DFT results

Crystal, Space group, Case, Theory, E(ε) − E(0) [meV per atom], Mean in-plane normal stress in the tension-positive convention [GPa]
Mo2SiGe3, Pm, "+3% biaxial strain parallel to (001), zero out-of-plane strain", PET-OMat-S (machine-learned potential), 28.59, 9.111